We ran r2SCAN meta-GGA on NiZnGe in F-43m and found that its theoretical density is 7.47 g/cc, its formation energy with respect to competing phases is 49 meV atom⁻¹, its cohesive energy of the solid is 3.50 eV per atom and its N(E_F) is 0.42 per eV per atom.

When ScZrN2 in P4/nmm, no. 129 is calculated with r2SCAN meta-GGA, the theoretical density is 5.82 g/cc, the formation energy with respect to competing phases is 13 meV atom⁻¹, the cohesive energy of the solid is 6.91 eV per atom and the N(E_F) is 0.22 per eV per atom.

We ran r2SCAN meta-GGA on Gd9Ti6NbO28 in P1, no. 1 and found that its theoretical density is 6.77 g/cc, its formation energy with respect to competing phases is 30 meV atom⁻¹ and its cohesive energy of the solid is 6.98 eV per atom.

In experiments on ZrPdSn (F-43m), the density is 8.32 g/cm³ (AgAsMg type, powder, X-ray density). We ran r2SCAN meta-GGA on half-Heusler ZrPdSn and found that its theoretical density is 8.18 g/cc, its formation energy with respect to competing phases is -164 meV atom⁻¹ and its cohesive energy of the solid is 5.21 eV per atom.

We ran r²SCAN+rVV10 on (OF3)(PF6) in R3, no. 146 and found that its theoretical density is 2.62 g/cc, its formation energy with respect to competing phases is 109 meV atom⁻¹ and its cohesive energy of the solid is 2.79 eV per atom.

We ran r2SCAN meta-GGA on Sn4WO11 in P-1, no. 2 and found that its theoretical density is 7.23 g/cc, its formation energy with respect to competing phases is 27 meV atom⁻¹ and its cohesive energy of the solid is 5.22 eV per atom.

When HfTi4Ta4W in P4/m, no. 83 is calculated with r2SCAN meta-GGA, the theoretical density is 11.93 g/cc, the formation energy with respect to competing phases is 152 meV atom⁻¹, the cohesive energy of the solid is 6.35 eV per atom and the N(E_F) is 1.46 per eV per atom.

When LuHfB4 in P6/mmm is calculated with r2SCAN meta-GGA, the theoretical density is 10.47 g/cc, the formation energy with respect to competing phases is -2 meV atom⁻¹, the cohesive energy of the solid is 6.83 eV per atom and the N(E_F) is 0.19 per eV per atom.